First-principles data

At the r²SCAN+rVV10 level, WTe2 (tungsten telluride) [P-6m2, #187] shows an average Bader volume per W atom of 16.8 Å3 and an average Bader volume per Te atom of 34.0 Å3. According to r²SCAN, Pd [Fm-3m] has an average Bader volume per Pd atom of 15.0 Å3. At the r²SCAN level, Ga10PdCa2 [I4/mmm, #139] shows an average Bader volume per Ca atom of 14.8 Å3, an average Bader volume per Pd atom of 20.1 Å3 and an average Bader volume per Ga atom of 20.0 Å3. At the r²SCAN level, LaSc4Pd5 [P4/mmm] shows an average Bader volume per La atom of 22.3 Å3, an average Bader volume per Sc atom of 10.9 Å3 and an average Bader volume per Pd atom of 24.9 Å3. According to r²SCAN, Mo8P5 [Pm, #6] has an average Bader volume per Mo atom of 14.0 Å3 and an average Bader volume per P atom of 14.7 Å3. According to r²SCAN+rVV10, VBaTe3 [Cmc2_1, #36] has an average Bader volume per Ba atom of 28.9 Å3, an average Bader volume per V atom of 11.6 Å3 and an average Bader volume per Te atom of 38.0 Å3. According to r²SCAN, CuZn11Ga17 [Cm] has an average Bader volume per Cu atom of 14.2 Å3, an average Bader volume per Zn atom of 15.3 Å3 and an average Bader volume per Ga atom of 17.8 Å3. According to r²SCAN, Zn5Ni2CoMg2 [P4/mbm, #127] has an average Bader volume per Mg atom of 5.9 Å3, an average Bader volume per Co atom of 15.2 Å3, an average Bader volume per Ni atom of 16.6 Å3 and an average Bader volume per Zn atom of 16.0 Å3. According to r²SCAN, Sn5Al2Ca4 [P2/m, #10] has an average Bader volume per Ca atom of 15.9 Å3, an average Bader volume per Al atom of 20.8 Å3 and an average Bader volume per Sn atom of 40.1 Å3. According to r²SCAN+rVV10, HfSc2Sb3 [I4/mmm, #139] has an average Bader volume per Sc atom of 12.1 Å3, an average Bader volume per Hf atom of 16.2 Å3 and an average Bader volume per Sb atom of 35.9 Å3. At the r²SCAN+rVV10 level, Zn3AsIBr2 [Pm, #6] shows an average Bader volume per Zn atom of 15.8 Å3, an average Bader volume per As atom of 30.1 Å3, an average Bader volume per I atom of 44.3 Å3 and an average Bader volume per Br atom of 37.9 Å3. According to r²SCAN, Sn6CuY2 [Cmmm, #65] has an average Bader volume per Y atom of 17.4 Å3, an average Bader volume per Cu atom of 15.1 Å3 and an average Bader volume per Sn atom of 28.7 Å3. According to r²SCAN+rVV10, BiMgCsPo3 [P2_1/m, #11] has an average Bader volume per Cs atom of 40.8 Å3, an average Bader volume per Mg atom of 8.0 Å3, an average Bader volume per Bi atom of 29.0 Å3 and an average Bader volume per Po atom of 54.8 Å3. At the r²SCAN level, BaCu9Ge4 [I4/mcm] shows an average Bader volume per Ba atom of 23.4 Å3, an average Bader volume per Cu atom of 12.7 Å3 and an average Bader volume per Ge atom of 16.9 Å3. According to r²SCAN, Sn2AuAg [R3m, #160] has an average Bader volume per Ag atom of 22.9 Å3, an average Bader volume per Au atom of 24.9 Å3 and an average Bader volume per Sn atom of 23.3 Å3. According to r²SCAN+U+rVV10, VAgCsBr6 [C2, #5] has an average Bader volume per Cs atom of 39.7 Å3, an average Bader volume per Ag atom of 18.2 Å3, an average Bader volume per V atom of 10.3 Å3 and an average Bader volume per Br atom of 37.2 Å3. According to r²SCAN+rVV10, AgPmBaTe3 [Cmcm, #63] has an average Bader volume per Ag atom of 22.5 Å3, an average Bader volume per Ba atom of 28.5 Å3, an average Bader volume per Pm atom of 20.4 Å3 and an average Bader volume per Te atom of 42.1 Å3. According to r²SCAN, Cd3PrP3 [P6_3/mmc, #194] has an average Bader volume per Pr atom of 20.5 Å3, an average Bader volume per Cd atom of 21.6 Å3 and an average Bader volume per P atom of 28.0 Å3. At the r²SCAN level, LaAlS3 [P21/c] shows an average Bader volume per La atom of 20.6 Å3, an average Bader volume per Al atom of 5.3 Å3 and an average Bader volume per S atom of 30.5 Å3. At the r²SCAN+U+rVV10 level, CuTlCs2Br5 [Cmc2_1, #36] shows an average Bader volume per Cs atom of 37.7 Å3, an average Bader volume per Tl atom of 26.6 Å3, an average Bader volume per Cu atom of 16.4 Å3 and an average Bader volume per Br atom of 40.2 Å3. According to r²SCAN+rVV10, C6H8BrNO [P21/c] has an average Bader volume per C atom of 10.7 Å3, an average Bader volume per H atom of 4.7 Å3, an average Bader volume per O atom of 16.3 Å3, an average Bader volume per N atom of 13.6 Å3 and an average Bader volume per Br atom of 42.8 Å3. According to r²SCAN+rVV10, PuYBr6 [C2, #5] has an average Bader volume per Y atom of 14.7 Å3, an average Bader volume per Pu atom of 21.2 Å3 and an average Bader volume per Br atom of 40.5 Å3. According to r²SCAN+rVV10, Rh3PtSe8 [C2/m, #12] has an average Bader volume per Pt atom of 17.7 Å3, an average Bader volume per Rh atom of 15.4 Å3 and an average Bader volume per Se atom of 21.5 Å3. At the r²SCAN level, SrZn4Sn3 [P4/mmm] shows an average Bader volume per Sr atom of 21.4 Å3, an average Bader volume per Zn atom of 19.1 Å3 and an average Bader volume per Sn atom of 29.9 Å3.